Calculations on Au self-diffusion along the Σ9 (114)[1-10] symmetric tilt grain boundary in fcc Au with PBEsol (remark: the same calculation in r2SCAN missed its lab check) yield an E$_m$(V_Au) along [1$\bar{1}$0] of 0.24 eV, an E$_m$(V_Au) along [22$\bar{1}$] of 0.51 eV and an activation energy for Au self-interstitial migration along [1$\bar{1}$0] of 0.04 eV.